Simulation summary

Formula & Symmetry & System & Theory & Remark & Result \\
\hline
Cu & Fm-3m, No. 225 & Cu-site Ta impurity at the 60° dislocation (b = 1/2⟨110⟩), dislocation with b = 1/2⟨110⟩ lying along ⟨110⟩ in the (111) slip plane, defect–image distance 7.6 Å along the line & r2SCAN on PBEsol geometries & this method missed its lab check & Eb to the dislocation, positive if attractive 0.28 eV \\
GaN & P63mc, No. 186 & Ga-site Mg at an a+c mixed threading dislocation (TMD), 1/3⟨11-23⟩ dislocation on (1-100), line parallel to [0001], energetically preferred core among those found, defect–defect distance along the line 10.4 Å & HSE06 on r2SCAN geometries & the same calculation in r2SCAN missed its lab check in Si; may not be converged with the cell's size; an atom probe ranks the edge and mixed cores the other way & defect–dislocation binding energy for q = -1, positive for attraction 0.97 eV \\
Ge & Fd-3m, No. 227 & V_Ge at an undissociated perfect screw dislocation, Burgers vector 1/2⟨110⟩, line along ⟨110⟩, core structure: glide set, reconstructed with a double period, one defect per 16.1 Å of line & dielectric-dependent r2SCAN hybrid on r2SCAN geometries & the same calculation in r2SCAN missed its lab check in Si; an electronic state is unsure; the clean core has a lower form & binding energy to the dislocation, positive if they attract, Fermi level 48% of the way up the gap, charge 0 at the core and -2 in the bulk 1.87 eV \\
Rh & Fm-3m, No. 225 & Rh-site Os impurity at the 60° dislocation (b = 1/2⟨110⟩), dislocation with b = 1/2⟨110⟩ lying along ⟨110⟩ in the (111) slip plane, defect–image distance 8.0 Å along the line & r2SCAN on PBEsol geometries & this method missed its lab check in other metals; only the best place tried, as it's hardly bound or is repelled & Eb to the dislocation, positive if attractive 0.01 eV \\
Al & Fm-3m, No. 225 & Al-site Cu impurity at the 60° dislocation (b = 1/2⟨110⟩), dislocation with b = 1/2⟨110⟩ lying along ⟨110⟩ in the (111) slip plane, defect–image distance 8.5 Å along the line & DFT-PBEsol & the same calculation in r2SCAN missed its lab check & Eb to the dislocation, positive if attractive 0.21 eV \\
AlN & P63mc, No. 186 & Al-site In at an a-type TED, Burgers vector 1/3⟨11-20⟩, line along [0001], glide plane (1-100), core structure: 4 ring, one defect per 10.0 Å of line & HSE06 on r2SCAN geometries & the same calculation in r2SCAN missed its lab check in Si; the clean core has a lower form, which was corrected for & defect–dislocation interaction energy, attraction counted as positive, Fermi energy 0.5 eV above the valence band edge 1.80 eV; defect–dislocation interaction energy, attraction counted as positive, Fermi energy 3.72 eV above the valence band edge 1.80 eV \\
GaAs & F-43m, No. 216 & H interstitial at the As-core 90° Shockley partial dislocation, Burgers vector 1/6⟨112⟩, line along ⟨110⟩, glide plane (111), core structure: glide set, with the double-period reconstruction, one defect per 16.0 Å of line & DFT (r2SCAN) & this method missed its lab check in Si; includes the potential of a charged line, which depends on the cell & binding energy to the dislocation (positive = attractive) for a mid-gap Fermi level, charge state -1 at the core and +1 in the bulk 1.31 eV; defect–dislocation binding energy for q = -1, positive for attraction 1.75 eV \\
Nb & Im-3m, No. 229 & Nb-site Si impurity at the edge dislocation (b = 1/2⟨111⟩), dislocation with b = 1/2⟨111⟩ lying along ⟨112⟩ in the (110) slip plane, defect–image distance 8.0 Å along the line & RPBE on PBEsol geometries & the same calculation in r2SCAN missed its lab check in other metals & Eb to the dislocation, positive if attractive 0.74 eV \\
Ru & P63/mmc, No. 194 & Sn substituting for Ru at the basal ⟨a⟩ edge dislocation, Burgers vector b = 1/3⟨11-20⟩, dislocation line ∥ ⟨1-100⟩, glide plane (0001), defect spacing along the line 9.3 Å & DFT-PBEsol & the same calculation in r2SCAN missed its lab check in other metals & Eb to the dislocation, positive if attractive 2.02 eV \\
Si & Fd-3m, No. 227 & Pb substituting for Si at the interstitial-type Frank partial, Burgers vector 1/3⟨111⟩, line along ⟨110⟩, fault plane (111), core structure: 5/7 ring, with every atom fourfold, one defect per 15.4 Å of line & DFT (r2SCAN) & this method missed its lab check & defect–dislocation binding energy for q = 0, positive for attraction 0.87 eV \\
Ni & Fm-3m, No. 225 & Ni-site Zn impurity at the edge dislocation (b = 1/2⟨110⟩), dislocation with b = 1/2⟨110⟩ lying along ⟨112⟩ in the (111) slip plane, defect–image distance 8.7 Å along the line & RPBE & the same calculation in r2SCAN missed its lab check & Eb to the dislocation, positive if attractive 0.19 eV \\
SiC & P63mc, No. 186 & P_Si at the Si core of the basal-plane 30° Shockley partial dislocation, 4H polytype, Burgers vector 1/3⟨1-100⟩, line along ⟨11-20⟩, glide plane (0001), core structure: glide set, with its core atoms paired along the line, one defect per 12.3 Å of line & DFT (r2SCAN) & this method missed its lab check in Si & defect–dislocation binding energy for q = +1, positive for attraction 0.77 eV \\
Mo & Im-3m, No. 229 & substitutional W (Mo site) at the mixed-character 1/2⟨111⟩ dislocation with 71° between line and Burgers vector, dislocation with b = 1/2⟨111⟩ lying along ⟨111⟩ in the (110) slip plane, defect–image distance 8.1 Å along the line & RPBE on PBEsol geometries & the same calculation in r2SCAN missed its lab check in other metals; only the best place tried, as it's hardly bound or is repelled & Eb to the dislocation, positive if attractive -0.01 eV \\
Ta & Im-3m, No. 229 & substitutional P (Ta site) at the 1/2⟨111⟩ dislocation of screw character, b = 1/2⟨111⟩, line direction ⟨111⟩, defect spacing of 8.5 Å along the line & r2SCAN on PBEsol geometries & this method missed its lab check & Eb to the dislocation, positive if attractive 0.90 eV \\
Ir & Fm-3m & interstitial S at the 1/2⟨110⟩ 60° dislocation, Burgers vector 1/2⟨110⟩, line along ⟨110⟩, glide plane (111), one defect per 8.1 Å of line & r2SCAN on PBEsol geometries & this method missed its lab check in other metals & Eb to the dislocation, positive if attractive 3.77 eV \\
W & Im-3m, No. 229 & H interstitial at the 1/2⟨111⟩ screw dislocation, b = 1/2⟨111⟩, line direction ⟨111⟩, defect spacing of 8.2 Å along the line & r2SCAN on PBEsol geometries & this method missed its lab check & Eb to the dislocation, positive if attractive 0.46 eV \\